Calculated properties

compound & symmetry & system & theory & remark & result \\
\hline
Ru(0001)-p(2×2)-O (θ = 1/4, hcp sites) & - & surface Ru atom (bonded to 9 Ru, and to Hf of the adsorbate; 1.2 Å below the adsorbate-free surface's top heavy atom) beside the adsorbed product of the step HfCl4 → HfCl3* + Cl*, adsorption density 0.99 nm⁻² & r2SCAN+rVV10 & the product may have lower forms & smallest bonded Ru–Ru distance 2.53 angstrom; d$_{max}$(Ru–Ru) 2.79 angstrom; Ru–Hf bond length to the adsorbate 2.74 angstrom \\
CH$_{3}$OH adsorbed on the N/Ti-terminated TiN(100) surface & - & - & optB88-vdW//rev-vdW-DF2 & the same calculation in rev-vdW-DF2 missed its lab check & ΔE$_{ads}$ (negative for stable adsorption) -0.79 eV; formation energy (gas-phase references: CH$_{4}$, H$_{2}$O, H$_{2}$) 0.36 eV \\
gas-phase dissociative ionization e⁻ + Ru(EtCp) → Ru + EtCp⁺ + 2 e⁻ & - & - & B2GP-PLYP-D3(BJ)//ωB97X-D3(BJ) & not checked against measurements; an atom's spin-orbit lowering may be too small; a ground state's spin is unsure & E$_{th}$ (thermochemical, 0 K) 11.25 eV \\
Si(100)-(2×1), with one F on each dimer atom & - & recoil ejection of F from the surface, kick along the outward normal to the F atom, which has 1 F-Si bond to the surface and is outermost, 1.18 nm² cell at 0 K & r2SCAN+rVV10 on r2SCAN geometries & the same calculation in r2SCAN missed its lab check on differences between elements' cohesive energies & E$_{removal}$ (neutral F to infinite separation, unrelaxed) 5.76 eV \\
hydroxylated (001) surface of monoclinic HfO$_{2}$ with 7.6 bridging OH groups per nm² & - & surface O atom (bonded to H and 2 Hf; accepting an H bond from O, donating an H bond to O; 0.2 Å below the adsorbate-free surface's top heavy atom) beside reacted acetic acid (split into C2H3O2 (on Hf) and H (on O)), adsorption density 0.95 nm⁻² & PBEsol ΔSCF on r2SCAN+rVV10 geometries & its lab check passed, but had no case like this; other products may be lower & O 1s XPS binding energy referred to the vacuum level of the surface before adsorption and calibrated to a single measured peak 536.46 eV; O 1s chemical shift referenced to the substrate's own O 1s line 1.05 eV \\
MnP-type nickel monosilicide & Pnma & P–vacancy complex (P$_{\mathrm{Si}}$–Vac$_{\mathrm{Si}}$), in the lowest-lying minimum on its diffusion path & RPBE & a rival form or path lies close; not checked against measurements & relaxation volume -4.7 Å³ \\
TiB$_{2}$(0001)/w-Al$_{0.75}$Sc$_{0.25}$N(0001)/TiB$_{2}$(0001) junction in short circuit with B termination of both electrodes & - & 8 cation planes thick, ordered alloy with zigzag chains of the rarer cation, AlB2-type TiB2 strained to fit the film, abrupt single-domain model, at the interface that the polarization points toward & r2SCAN+rVV10 & not checked against measurements; the electrode is strained by up to 6.8% & vertical distance between the outermost film cations and the electrode's surface plane 2.30 angstrom; first-layer buckling of the electrode 0.11 angstrom; area-normalized Bader charge of the adjacent half-electrode -5.44 e/nm²; average Bader charge per N atom in the film's outermost N layer -2.25 e; maximum N–cation rumpling at the film's termination (positive for N outward) -0.53 angstrom \\
monoclinic zirconia & P2$_{1}$/c & interstitial Al, in the lowest-lying minimum on its diffusion path & GGA-PBEsol & not checked against measurements & relaxation volume for q = +3, E$_{F}$ at the VBM 5.5 Å³; ΔV$_{rel}$ (q = +3, E$_{F}$ = E$_{C}$) 8.4 Å³ \\
2H-tungsten disulfide & P6$_{3}$/mmc & H–H complex (H$_{\mathrm{i}}$–H$_{\mathrm{i}}$), 2H polytype, at the measured lattice, charge 0, C2h symmetry, local vibrational mode: the highest of 5, mainly a stretch of H-H & HSE06 hybrid DFT & - & wave number within the harmonic approximation 4198 cm-1 \\
antipolar orthorhombic (Pbca) HfO2 with Ti on 6.25% of the cation sites & - & clamped to the polar phase's (001) plane at -1% biaxial strain, in its own lowest orientation, one quasi-random Hf30Ti2O64 cell & GGA-PBEsol & not checked against measurements & computed band gap (counting any defect levels) 3.07 eV \\
gas-phase reaction Pt(CO)3(PF3) → Pt(CO)3 + PF3 & - & - & a collision-limit estimate on CCSD(T)//PBE0-D3(BJ) & not checked against measurements & log10 of the upper limit to the high-pressure-limit rate constant (s⁻¹) at 200 °C 10.3; log10 of the upper limit to the high-pressure-limit rate constant (s⁻¹) at 300 °C 11.8; log10 of the upper limit to the high-pressure-limit rate constant (s⁻¹) at 400 °C 12.8 \\
polar Pca2₁ HfO$_{2}$ containing Gd on 6.25% of cation sites together with compensating O-site vacancies on 1.56% of O sites & - & (111) film, -1% biaxial strain, Hf$_{30}$Gd$_{2}$O$_{63}$ SQS cell, single domain, axis 1 = long axis, axis 3 ∥ P (fluorite reference) & r2SCAN meta-GGA & not checked against measurements & elastic stiffness C$_{11}$ 390 GPa; elastic stiffness C$_{22}$ 400 GPa; elastic stiffness C$_{33}$ 398 GPa; elastic stiffness C$_{23}$ 134 GPa; elastic stiffness C$_{13}$ 123 GPa; elastic stiffness C$_{12}$ 157 GPa \\
amorphous multicomponent oxide with In, Ga and Zn cations in a mole ratio of 4:1:1 & - & O atom (bonded to 2 In and 2 Zn; to 2 In, 1 Ga and 1 Zn without the defect; 2.80 Å from the defect) at an O vacancy holding one H (charge -1; as H on metal; the missing O was bonded to 2 In, 1 Ga and 1 Zn; nearest metals Zn at 1.8 Å, In at 1.8 Å, Zn at 2.5 Å, In at 2.7 Å and In at 3.5 Å) & r2SCAN meta-GGA & not checked against measurements; a learned potential made the glass; it may ionize in a larger cell; metals trap two of the electrons, and in HSE06 such forms are almost never as stable as charge +1; without the cell's charged background, about 0.2 eV higher per unit of positive charge; with the core hole its sign may differ & initial-state O 1s core-level binding energy shift relative to the O average in the defect-free film -0.42 eV; initial-state ΔBE(O 1s) vs. the same atom without the defect -0.35 eV \\
the gas-phase ion-pair formation e⁻ + SiFCl2Br → SiFClBr⁺ + Cl⁻ + e⁻ & - & - & ωB97M-V//ωB97X-D3(BJ) & not checked against measurements & E$_{th}$ (thermochemical, 0 K) 9.16 eV \\
PH$_{3}$ adspecies on the Si termination of NiSi$_{2}$(111) & - & - & r2SCAN+rVV10//rev-vdW-DF2 & the same calculation in rev-vdW-DF2 missed its lab check & ΔE$_{ads}$ (negative for stable adsorption) -0.54 eV \\
P at the fcc Ir Σ5 (310)[001] symmetric tilt GB & - & Γ = 1/0.94 atoms/nm² & r2SCAN meta-GGA & only its sign was checked against measurements & Rice-Wang strengthening energy per solute atom (positive = strengthening, negative = embrittling), solute in its most stable site on either fracture surface -1.96 eV; change in work of separation per area, solute in the most favourable surface site on either side of the fracture -0.34 J m⁻² \\